| Formula | Case | Method | Remark | Result |
|---|---|---|---|---|
| SiCl3N(CH3)2(ads) → N(CH3)2(ads) + SiCl3(ads) on hexagonal MoSi2(10-11) (Si termination) | - | optB88-vdW//rev-vdW-DF2 | the same calculation in rev-vdW-DF2 missed its lab check | activation barrier from the adsorbed reactant 1.14 eV; energy of the transition state relative to the gas-phase reactant 0.34 eV |
| surface reaction Al(N(CH3)2)2Cl(ads) → Al(N(CH3)2)Cl(ads) + N(CH3)2(ads) on γ-TiAl(110) with Al termination | - | r2SCAN+rVV10//rev-vdW-DF2 | the same calculation in rev-vdW-DF2 missed its lab check; the slab's lower magnetic state isn't used | activation barrier from the adsorbed reactant 0.90 eV; energy of the transition state relative to the gas-phase reactant -2.14 eV |
| transfer of C2H5 from adsorbed W(C2H5) to the W(110) surface, leaving a W adatom | - | RPBE//rev-vdW-DF2 | - | activation barrier from the adsorbed reactant 0.45 eV |
| the reaction O2* → 2 O* on Al/Co-terminated CoAl(110) | - | optB88-vdW//rev-vdW-DF2 | the same calculation in rev-vdW-DF2 missed its lab check; it probably has a faster way to split | activation barrier from the adsorbed reactant 0.02 eV; energy of the transition state relative to the gas-phase reactant -2.31 eV |
| CH3NHCH(ads) → CH3NHC(ads) + H(ads) on the Cu(111) surface | - | r2SCAN+rVV10//rev-vdW-DF2 | the same calculation in rev-vdW-DF2 missed its lab check | activation barrier from the adsorbed reactant 0.65 eV |
| CH3CH2OH(ads) → CH3CH2O(ads) + H(ads) on Rh(111) at a CO precoverage of 9.9 nm⁻² | periodic surface cell of 1.01 square nanometres | RPBE//rev-vdW-DF2 | the reactant is unbound in this method, so this means little | activation barrier from the adsorbed reactant 1.44 eV |
| CH3OH* dissociation into CH3* and OH* on Mo(321) | - | rev-vdW-DF2 | this method missed its lab check | activation barrier from the adsorbed reactant 0.79 eV; energy of the transition state relative to the gas-phase reactant -0.25 eV |
| loss of one H atom from adsorbed CH3CH2C to the surface, forming CH3CHC* and H*, on Si-terminated TiSi2 (C54) (111) | - | optB88-vdW//rev-vdW-DF2 | the same calculation in rev-vdW-DF2 missed its lab check | activation barrier from the adsorbed reactant 0.61 eV |
| dissociation of adsorbed SiH3F into adsorbed SiH2F and an adsorbed H atom on Si-terminated PtSi(011) (axes b < a < c) | - | optB88-vdW//rev-vdW-DF2 | the same calculation in rev-vdW-DF2 missed its lab check | activation barrier from the adsorbed reactant 0.47 eV; energy of the transition state relative to the gas-phase reactant 0.16 eV |
| transfer of the cyclo-C(CH2CH2)CHCHCHCH ligand from the Ru adatom of Ru(cyclo-C(CH2CH2)CHCHCHCH)* to the Ru(10-11) surface | - | optB88-vdW//rev-vdW-DF2 | the same calculation in rev-vdW-DF2 missed its lab check; DFT didn't follow the whole path | activation barrier from the adsorbed reactant 1.49 eV |
| reaction Si(CH3)(N(C(CH3)(NCH3))(CH3))* → SiN(C(CH3)(NCH3))(CH3)* + CH3* on Co(0001) | - | RPBE//rev-vdW-DF2 | - | activation barrier from the adsorbed reactant 1.22 eV |
| dissociation of adsorbed Al(CH3CH(CH2)CH3)(Me-amd) into Al(CH3CH(CH2)CH3)* and Me-amd* on Al/Ir-terminated IrAl(110) | Me-amd: N,N'-dimethylacetamidinate | rev-vdW-DF2 | this method missed its lab check | activation barrier from the adsorbed reactant 0.70 eV |
| reaction TaBr* → Ta* + Br* on N-terminated ε-TaN(10-11) | - | r2SCAN+rVV10//rev-vdW-DF2 | the same calculation in rev-vdW-DF2 missed its lab check | activation barrier from the adsorbed reactant 0.61 eV |
| SiH2OCH(CH2N(CH3)2)(CH3)* → SiHOCH(CH2N(CH3)2)(CH3)* + H* on the Ni-terminated δ-Ni2Si(100) surface (b < a < c) | - | RPBE//rev-vdW-DF2 | - | activation barrier from the adsorbed reactant 0.43 eV |
| reaction Ti(CH3)2Cp2* → Ti(cyclo[CCHCHCHCH])(CH3)2(Cp)* + H* on Al-terminated Al3Ti(110) precovered with 2.7 CH3CH(CH2)CH3 per nm² | periodic surface cell of 1.87 square nanometres | r2SCAN+rVV10//rev-vdW-DF2 | the same calculation in rev-vdW-DF2 missed its lab check on clean surfaces' barriers; the program warned about an electronic state; an adsorbed state may be short-lived; it may split as it lands; the barrier may be too high, as the path starts above the reactants' lowest state | activation barrier from the adsorbed reactant 1.71 eV |
| the reaction CHNH2* → CNH2* + H* on Sc/Si-terminated ScSi(010) (axes c < a < b) | - | RPBE//rev-vdW-DF2 | the program warned about an electronic state | activation barrier from the adsorbed reactant 1.04 eV |
| surface reaction AlH(CH3)Cl_ads → Al(CH3)Cl_ads + H_ads on Al3Sc(111), Al/Sc termination | - | optB88-vdW//rev-vdW-DF2 | the same calculation in rev-vdW-DF2 missed its lab check | activation barrier from the adsorbed reactant 0.01 eV; energy of the transition state relative to the gas-phase reactant -1.70 eV |
| reaction CpH* → (Cp)* + H* on Al/Ni-terminated NiAl(110) precovered with 6.4 Al(CH3) per nm² | periodic surface cell of 0.94 square nanometres | r2SCAN+rVV10//rev-vdW-DF2 | the same calculation in rev-vdW-DF2 missed its lab check on clean surfaces' barriers; the layer rearranges into a higher form than its reference, and a lower one may exist | activation barrier from the adsorbed reactant 2.30 eV; reverse activation barrier from the separately adsorbed products 1.15 eV; energy of the transition state relative to the gas-phase reactant 2.02 eV |
| *SiHBr2 → *SiHBr + *Br on Mo3Si(110) (Si-terminated) | - | RPBE//rev-vdW-DF2 | the top lies below the separated reactants or products | activation barrier from the adsorbed reactant -0.07 eV |
| dissociation of adsorbed SiH3F into adsorbed SiH2F and an adsorbed H atom on Si-terminated IrSi(011) (axes b < a < c) | - | RPBE//rev-vdW-DF2 | it probably has a faster way to split; DFT didn't follow the whole path; the saddle is mainly another motion than the bond's breaking; the reactant is unbound in this method, so this means little | activation barrier from the adsorbed reactant 0.02 eV |
| reaction cyclo[CH(SiI3)CHCHCHCH]* → (Cp)* + SiI3* on Ni/Si-terminated NiSi(111) | - | optB88-vdW//rev-vdW-DF2 | the same calculation in rev-vdW-DF2 missed its lab check | activation barrier from the adsorbed reactant 0.64 eV; energy of the transition state relative to the gas-phase reactant -1.50 eV |
| Ru(cyclo[CCHCHCHCH])* → Ru* + cyclo[CCHCHCHCH]* on Al-terminated RuAl(100) | - | r2SCAN+rVV10//rev-vdW-DF2 | the same calculation in rev-vdW-DF2 missed its lab check; DFT didn't follow the whole path | activation barrier from the adsorbed reactant 1.61 eV |
| decomposition of adsorbed CCC to adsorbed C2 and adsorbed atomic carbon on Al/Rh-terminated RhAl(110) | - | optB88-vdW//rev-vdW-DF2 | the same calculation in rev-vdW-DF2 missed its lab check | activation barrier from the adsorbed reactant 1.53 eV |
| H loss from adsorbed CH3NCH2 to give CH2NCH2* and H* on β-Mo2N(001) with Mo/N termination | - | rev-vdW-DF2 | this method missed its lab check | activation barrier from the adsorbed reactant 0.62 eV; energy of the transition state relative to the gas-phase reactant -1.88 eV |
| elementary step Al(CH3)I2* + * → Al(CH3)I* + I* on θ-CuAl2(001) with Al termination | - | r2SCAN+rVV10//rev-vdW-DF2 | the same calculation in rev-vdW-DF2 missed its lab check | activation barrier from the adsorbed reactant 0.24 eV; energy of the transition state relative to the gas-phase reactant -1.67 eV |
| elementary step CNH* → NH* + C* on NbSi2(10-12) with Si termination | - | RPBE//rev-vdW-DF2 | - | activation barrier from the adsorbed reactant 1.37 eV |
| reaction Ir(EtCp)(cod)* → Ir(EtCp)* + cod* on Ir(111) | cod: 1,5-cyclooctadiene | rev-vdW-DF2 | this method missed its lab check; DFT didn't follow the whole path | activation barrier from the adsorbed reactant 1.66 eV; energy of the transition state relative to the gas-phase reactant 0.32 eV |
| ligand detachment on Al-terminated Al3Ta(110) (Al(CH3CH(CH2)CH3) → Al + CH3CH(CH2)CH3, all species adsorbed) | - | r2SCAN+rVV10//rev-vdW-DF2 | the same calculation in rev-vdW-DF2 missed its lab check | activation barrier from the adsorbed reactant 0.70 eV |
| CHCHC(CHC)CHCH(ads) → CHCHC(CHC)CHC(ads) + H(ads) on the Ni(111) surface | - | optB88-vdW//rev-vdW-DF2 | the same calculation in rev-vdW-DF2 missed its lab check | activation barrier from the adsorbed reactant 0.62 eV |